Computed values

Within LDA, polar orthorhombic ZrO2 (space group Pca2_1) with 6.25% of the cations replaced by La and 6.25% by Ta (fully relaxed at zero stress, one Zr28La2Ta2O64 special quasirandom structure, uniform switching path that exchanges the polar and spacer layers) (remark: the same calculation in r2SCAN+rVV10 missed its lab check; real films switch at far lower fields) is found to have an intrinsic coercive field from the path's steepest slope (forward) of 7.8 MV/cm and an intrinsic coercive field from the path's steepest slope (backward) of 9.0 MV/cm.
An O atom (bonded to 2 In, 1 Ga and 1 Zn; 3.26 Å from the defect) at an O vacancy (charge +2; the missing O was bonded to 1 In, 1 Ga and 1 Zn; nearest metals Zn at 2.3 Å, In at 2.6 Å, Ga at 2.7 Å, Zn at 3.2 Å and In at 3.4 Å) in amorphous InGaZnO4 was studied in LAK on r2SCAN geometries (remark: such values missed their lab check; a learned potential made the glass), where its quadrupole coupling C_Q of ¹⁷O equals -1.26 MHz.
the gas-phase dissociative ionization e⁻ + 4-CF3C6H4NH2 → C6H6N (SMILES Nc1cc[c]cc1) + CF3⁺ + 2 e⁻ (parent molecule: 4-(trifluoromethyl)aniline) was studied in B2GP-PLYP-D3(BJ)//ωB97X-D3(BJ) (remark: this method's mean absolute error is over its lab check's limit), where its thermochemical threshold energy at 0 K equals 13.89 eV.
one Rh atom on free-standing 1L 1H-MoS2 with a 21.8°-misoriented 5-7 tilt boundary with Mo-Mo bonds (adsorbed state, relaxed) was studied in r2SCAN+rVV10, where its Bader charge of Rh equals -0.07 e, its shortest Rh-S distance equals 2.32 Å and its shortest Rh-Mo distance equals 2.51 Å.